Computed values

## Mg5ZnGeO8 [Immm]
MACE-MPA-0 (machine-learned potential) results
bulk modulus: 132 GPa